Computed values

## aqueous half-reaction [Ru(NH3)3(H2O)4]⁴⁺ + e⁻ ⇌ [Ru(NH3)3(H2O)3]³⁺ + H2O
r2SCAN-D4/SMD//B3LYP-D4 with 12 explicit outer waters results
remark: the method's mean absolute error on like measurements is 0.30 V
standard electrode potential vs SHE: 1.82 V

## aqueous one-electron couple [WOF4(H2O)]⁻ + e⁻ ⇌ [WF4(OH)2]²⁻
PBE0-D3(BJ)/SMD//B3LYP-D4 with 12 explicit outer waters results
remark: the method's mean absolute error on like measurements is 0.19 V
standard electrode potential vs SHE: -1.09 V

## half-cell reaction [TiOCl2(OH)(H2O)2]⁻(aq) + H⁺(aq) + e⁻ ⇌ [TiCl2(OH)2(H2O)2]⁻(aq)
r2SCAN-D4/SMD//B3LYP-D4 with no outer waters results
remark: the same calculation in ωB97M-V/SMD missed its lab check; the method's mean absolute error on like measurements is 0.26 V
standard electrode potential vs SHE: -0.70 V

## one-electron reduction of aqueous [NiCl(H2O)5]²⁺ to [NiCl(H2O)5]⁺
r2SCAN-D4/SMD//B3LYP-D4 with no outer waters and a literature proton hydration energy results
remark: the same calculation in ωB97M-V/SMD missed its lab check; the method's mean absolute error on like measurements is 0.26 V; spin-contaminated
standard electrode potential vs SHE: 2.43 V

## aqueous half-reaction [VO2F2(OH)]²⁻ + H⁺ + e⁻ ⇌ [VOF2(OH)2]²⁻
r2SCAN-D4/SMD//B3LYP-D4 with no outer waters results
remark: the same calculation in ωB97M-V/SMD missed its lab check; the method's mean absolute error on like measurements is 0.26 V
standard electrode potential vs SHE: 0.18 V

## aqueous one-electron couple [WO2Cl2(OH)(H2O)]⁻ + e⁻ ⇌ [WOCl2(OH)3]²⁻
PBE0-D3(BJ)/SMD//B3LYP-D4 with no outer waters and a literature proton hydration energy results
remark: the same calculation in ωB97M-V/SMD missed its lab check; the method's mean absolute error on like measurements is 0.38 V
standard electrode potential vs SHE: -0.91 V

## [TiF(OH)4]⁻ + H2O + H⁺ + e⁻ ⇌ [TiF(OH)3(H2O)2]⁻ couple in water
ωB97M-V/C-PCM//B3LYP-D4 with no outer waters results
remark: the same calculation in ωB97M-V/SMD missed its lab check
standard electrode potential vs SHE: -0.68 V

## aqueous half-reaction [WO2F4]²⁻ + H⁺ + e⁻ ⇌ [WOF4(OH)]²⁻
r2SCAN-D4/SMD//B3LYP-D4 with no outer waters results
remark: the same calculation in ωB97M-V/SMD missed its lab check; the method's mean absolute error on like measurements is 0.26 V
standard electrode potential vs SHE: -0.84 V

## 0/−1 couple [CrF3(H2O)3]/[CrF3(H2O)2]⁻ in water, with H2O released
ωB97M-V/SMD//B3LYP-D4 with 12 explicit outer waters results
remark: the method's mean absolute error on like measurements is 0.19 V
standard electrode potential vs SHE: -0.77 V

## the aqueous half-reaction [TiOCl(H2O)4]⁺ + e⁻ ⇌ [TiCl(OH)2(H2O)3]
PBE0-D3(BJ)/SMD//B3LYP-D4 with 12 explicit outer waters results
remark: the method's mean absolute error on like measurements is 0.19 V
standard electrode potential vs SHE: -0.37 V

## half-cell reaction [TiOCl3(H2O)2]⁻(aq) + H⁺(aq) + e⁻ ⇌ [TiCl3(OH)(H2O)2]⁻(aq)
r2SCAN-D4/SMD//B3LYP-D4 with 12 explicit outer waters results
remark: the method's mean absolute error on like measurements is 0.30 V
standard electrode potential vs SHE: -0.32 V

## the aqueous half-reaction [WOF2(OH)2]⁻ + H2O + H⁺ + e⁻ ⇌ [WF2(OH)3(H2O)]⁻
r2SCAN-D4/SMD//B3LYP-D4 with no outer waters results
remark: the same calculation in ωB97M-V/SMD missed its lab check; the method's mean absolute error on like measurements is 0.26 V
standard electrode potential vs SHE: -1.35 V